DFT results

Q: What does r2SCAN+rVV10 give for a shorted capacitor of wurtzite Zn0.67Mg0.33O (0001) between N-ended VN(111) electrodes (8 cation planes thick, ordered alloy with zigzag chains of the rarer cation, rock-salt VN strained to fit the film, abrupt single-domain model) (remark: not checked against measurements; an electrode reconstructed)?
A: The out-of-plane zero-field polarization of the structure at the film center, relative to the layered hexagonal phase is 83.9 μC cm⁻², the electric displacement at the centre of the film is 84.9 μC cm⁻² and the mid-film ε_⊥ (vs. bulk clamped to the film's in-plane lattice) is 0.1 %.

Q: What does r2SCAN+rVV10 give for a polar Pca2_1 HfO₂(001) slab between the (110) faces of two tungsten electrodes shorted together (8 cation planes thick, bcc W strained to fit the film, abrupt single-domain model, polarization counted from cubic fluorite, with 1/2 O added for each outermost cation at its top interface, polarized toward the top interface) (remark: not checked against measurements)?
A: The out-of-plane polarization P_z of the film's central structure, evaluated at zero field with cubic fluorite as the reference is 57.0 μC cm⁻², the electric displacement at the centre of the film is 57.7 μC cm⁻², the mid-film ε_⊥ (vs. bulk clamped to the film's in-plane lattice) is -0.1 % and the mean out-of-plane polar cation–anion off-centring in the bulk material is 0.29 Å.

Task: estimate the r2SCAN+rVV10 result for a shorted capacitor of polar (Pca21) ZrO2 (001) between Ti-ended TiN(111) electrodes (8 cation planes thick, rock-salt TiN strained to fit the film, abrupt single-domain model, polarization counted from cubic fluorite, with 1/2 F added for each outermost cation at its top interface, polarized toward the top interface) (remark: not checked against measurements).
Answer: out-of-plane polarization P_z of the film's central structure, evaluated at zero field with cubic fluorite as the reference 52.9 μC cm⁻², electric displacement at the centre of the film 52.8 μC cm⁻², mid-film ε_⊥ (vs. bulk clamped to the film's in-plane lattice) -0.1 % and mean out-of-plane polar cation–anion off-centring in the bulk material 0.29 Å

Task: estimate the r2SCAN+rVV10 result for a shorted capacitor of wurtzite Al0.67Sc0.33N (0001) between Pt(111) electrodes (8 cation planes thick, ordered alloy with zigzag chains of the rarer cation, fcc Pt strained to fit the film, abrupt single-domain model, with Ru in place of the metal of the electrode's first plane at its top interface, polarized toward the top interface) (remark: not checked against measurements).
Answer: out-of-plane zero-field polarization of the structure at the film center, relative to the layered hexagonal phase 106.5 μC cm⁻², electric displacement at the centre of the film 106.5 μC cm⁻², mid-film ε_⊥ (vs. bulk clamped to the film's in-plane lattice) -0.1 % and mean out-of-plane polar cation–anion off-centring in the bulk material 0.50 Å

Task: estimate the r2SCAN+rVV10 result for a short-circuited Pt(001)/BaTiO₃(001)/Pt(001) capacitor with a tetragonal P4mm film (17 cation planes thick, ending in TiO2, fcc Pt strained to fit the film, abrupt single-domain model, with Nb in place of all the outermost cations at its top interface, polarized toward the top interface, reached by spontaneous reversal from the opposite polarity) (remark: not checked against measurements).
Answer: P_z(E = 0) of the mid-film structure 36.3 μC cm⁻², electric displacement at the centre of the film 36.8 μC cm⁻², mid-film ε_⊥ (vs. bulk clamped to the film's in-plane lattice) 0.2 % and mean out-of-plane polar cation–anion off-centring in the bulk material 0.14 Å

Q: What does r2SCAN+rVV10 give for a shorted capacitor of wurtzite Al0.67Sc0.33N (0001) between Ru(0001) electrodes (8 cation planes thick, ordered alloy with zigzag chains of the rarer cation, hcp Ru strained to fit the film, abrupt single-domain model, with 2/3 N added for each outermost cation at its top interface, polarized away from the top interface) (remark: not checked against measurements)?
A: The out-of-plane zero-field polarization of the structure at the film center, relative to the layered hexagonal phase is 101.6 μC cm⁻², the electric displacement at the centre of the film is 99.2 μC cm⁻², the mid-film ε_⊥ (vs. bulk clamped to the film's in-plane lattice) is -0.4 % and the mean out-of-plane polar cation–anion off-centring in the bulk material is 0.50 Å.